## Os2LuSi2 (No. 139), no grain boundaries, completely diffuse surface scattering, orientation average
RPBE + a Boltzmann size-effect model results
remark: not checked against measurements; its bulk resistivity comes from a calculation that missed its lab check
film resistivity ρ at t = 5 nm, T = 295 K: 32.1 μΩ-cm
film resistivity ρ at t = 10 nm, T = 295 K: 26.0 μΩ-cm
film resistivity ρ at t = 20 nm, T = 295 K: 22.9 μΩ-cm
film resistivity ρ at t = 50 nm, T = 295 K: 21.2 μΩ-cm

## Cl-capped Si(100)-(2×1) dimer surface, one Cl per dimer atom, after F substitution of 5.1 Cl per square nanometre, reaction Cl(surface) + 1/2 F2(g) → F(surface) + 1/2 Cl2(g), 1.18 nm^2 surface supercell
rev-vdW-DF2//r²SCAN+rVV10 results
remark: r2SCAN+rVV10 missed its lab check on metals
mean reaction energy between zero coverage and this coverage: -1.98 eV

## the gas-phase ligand exchange Ga(CH3)3 + BH3 → GaH(CH3)2 + BH2CH3
ωB97X-D3(BJ) results
r(Ga–H) for the bond formed in the first product: 1.58 Å
Mayer bond order between the newly bonded Ga and H atoms in the first product: 0.94
first product's Hirshfeld charge on gallium: 0.47 e
r(B–C) for the bond formed in the second product: 1.56 Å
MBO of the newly formed B–C bond in product 2: 1.16
charge on the boron centre in the second product by Hirshfeld partitioning: 0.18 e

## α-GeSe (No. 62), As on the Se site
HSE06 results
remark: not checked against measurements
highest thermodynamically stable charge state: 0.00 e
lowest stable charge state: -1 e

## an O vacancy near the interface of SiO2 on Si3N4, 2.7 Å into the amorphous SiO2 from interface 1, at a site bonded to 2 Si
HSE06 results
remark: one site in one model
total spin magnetization in charge state +1: 1 μB
shortest Si–Si internuclear distance across the vacancy with defect charge q = +1: 4.32 Å
Hirshfeld spin population of the most spin-polarized atom, Si, charge state +1: 0.69 μB

## a free-standing (110) film of 8 cation layers cut from polar orthorhombic (Pca21) Hf0.5Zr0.5O2, polar axis c, Hf and Zr in alternate planes, 1×2 cell, bare
r²SCAN+rVV10 results
remark: not checked against measurements
mean surface M–(μ_2-O) bond distance: 2.00 Å
average Bader charge of 2-fold coordinated surface O: -1.26 e
mean surface M–(μ_3-O) bond distance: 2.11 Å
average Bader charge of 3-fold coordinated surface O: -1.31 e

## fluorinated β-Ga2O3(010), with 11.6 F per nm², reaction Ga* + CH3CN(g) → Ga(CH3CN)* at a top Ga atom (originally bonded to 3 F and 2 O), 1.37 nm² cell
ωB97M-V//r²SCAN+rVV10 results
remark: not checked against measurements; the surface is metastable, as it has a lower form
reaction energy of ligand uptake: -1.48 eV

## reduced-density amorphous InGaZnO4 (ρ = 5.24 g cm⁻³), In atom (with a share of the trapped electrons; neighbours O at 2.12, 2.16 and 2.28 Å; nearest metal Zn at 2.60 Å; 1.79 Å from the defect) at an O vacancy (charge 0; the missing O was bonded to 1 In and 2 Zn; nearest metals Zn at 1.6 Å, In at 1.8 Å, Zn at 2.1 Å, Zn at 3.8 Å and In at 4.0 Å)
HSE06 ΔSCF on r²SCAN geometries results
remark: not checked against measurements; a learned potential made the glass
ΔBE(In 3d) relative to the In mean in the defect-free film: -0.08 eV

## a-SiOCN (11 at.% H, Si40O40N18C10H14 supercell), one CO molecule, at one cell's bottleneck, in a ring of 9 Si, 3 C, 3 N and 3 O atoms, centred 2.23 Å from the nearest atom of the undisturbed glass, closest contact O to H 2.38 Å
r²SCAN on r²SCAN+rVV10 geometries results
remark: not checked against measurements; the glass is a bond-switching model; for the intact gas, which may also react with the glass; the barrier is only a lower bound for its path
E_a for permeation (highest transition state on the easiest route through the glass vs. the free gas): 0.95 eV
diffusion barrier (highest point on the lowest-barrier path through the glass, relative to the lowest-energy site): 1.07 eV

## a 6-atom Ir cluster on bare WC(0001), ending in W, lowest form found, unreacted with the surface
RPBE results
remark: the same calculation in r2SCAN+rVV10 missed its lab check; a larger cell may hold a lower, longer shape
E_b = [n E_adatom/slab − E_cluster/slab − (n − 1) E_slab]/n: 0.19 eV
detachment energy of one atom to an isolated adatom: 0.14 eV
E_form per atom (vs. bulk metal): -0.25 eV
average binding energy per atom of the supported cluster, free-atom reference (positive = bound): 6.78 eV
energy to split into supported clusters of 4 and 2 atoms: 0.49 eV
energy to split into supported clusters of 3 and 3 atoms: 0.28 eV

## freestanding (110)-oriented cubic Fm-3m HfO2 thin film with a thickness of 8 cation layers, nothing adsorbed on either face
r²SCAN+rVV10 results
remark: not checked against measurements; the film left that phase as it relaxed, and what it became depends on the search
surface excess energy per unit area relative to the parent crystal, averaged over both sides: 1.648 J m-2
relative energy with the bulk monoclinic (P21/c) phase set to zero: 665.0 meV per cation
absolute value of the vacuum-level discontinuity across the film: 0.00 eV

## otherwise H-terminated Si(001)-(2×1), reaction SiH3Cl(g) → SiH3* + Cl* (dissociative adsorption; SiH3 goes to the Ge atom and Cl to the Si atom) at neighbouring atoms of two dimers in one row (bare Si and bare Ge), periodic surface cell, 2.36 nm²
r²SCAN+rVV10 results
ΔZPE‡ (transition state minus adsorbed state): -0.03 eV
ΔE_ZPE of the TS with respect to the separated reactants: 0.00 eV
ZPE(adsorbed state before reaction) − ZPE(separated reactants): 0.03 eV
zero-point vibrational contribution to the energy of reaction, with the separated reactants as the zero of energy and the product as the final state: 0.02 eV

## bare α-Al2O3(0001), F atom (bonded to C; F-C 1.38 Å; one of 2 alike) of intact adsorbed hexafluorobutadiene, coverage 0.73 per nm²
r²SCAN ΔSCF on r²SCAN+rVV10 geometries results
remark: its lab check passed, but had no case like this
F 1s core ionization energy (relative to the vacuum level of the surface with no adsorbate, calibrated using one experimental peak): 691.08 eV

## amorphous SiOₓ with x = 1.75 (modelled as Si40O70), reaction Si-O + H2O → Si-OH + H-O of one molecule with one Si-O bond, at one 1.63 Å bond picked as typical, with the attacked Si bonded to 4 O, and the leaving O to 2 Si at an angle of 139° to the bond
r²SCAN+rVV10 results
remark: not checked against measurements; the glass is a bond-switching model
ΔE(free molecule + empty glass → pre-reaction complex): -0.63 eV

## C (Fd-3m), N migration by the vacancy mechanism, path: the lowest for long-range travel, on C's site, paired with a vacancy of C, charge 0
r2SCAN results
remark: this method missed its lab check
migration volume ΔV_m = ∂E_m/∂P: -1.9 Å³
strain derivative of the migration barrier for biaxial strain in the (001) plane (tensile positive), minimum over orientations: 73 meV/%
rate of change of the diffusion barrier with equibiaxial tensile strain in the (001) plane, highest value over orientations: 108 meV/%
smallest signed change in migration barrier per unit tensile strain over all orientations, uniaxial stress along [110]: -121 meV/%
max. dE_m/dε over orientations (uniaxial stress ∥ [110], tensile ε > 0): 222 meV/%

## t-phase ZrO2 (P42/nmc) with 3.12% Ni (cation-site basis) and 1.56% compensating O vacancies (O-site basis), zero pressure, one Zr31NiO63 SQS
r²SCAN+rVV10 results
remark: this method missed its lab check
energy referenced to the polar Pca21 structure: 16.8 meV per formula unit